Simulation summary

We ran RPBE on r2SCAN geometries on Y on Cu's site in Cu in Fm-3m (remark: not checked against measurements) and found that its solution energy of Y relative to bulk Y is 0.58 eV.
We ran PBEsol on HSE06 geometries on Ir on Si's site in 4H-SiC in P63mc (4H polytype, charge 0, spin 1/2, on the hexagonal site of Si, about Cs symmetry, nucleus: C with 3 Si at 1.84 to 1.86 Å and 1 Ir at 2.05 Å, 2.05 Å from the atom with the most spin) and found that its isotropic HFCC for ¹³C is 18.5 MHz, its axial component b of the carbon-13 hyperfine tensor (A∥ = a + 2b) is 10.5 MHz and its ∫(ρ↑ − ρ↓) dV over the atom's Voronoi cell is 0.121 electrons.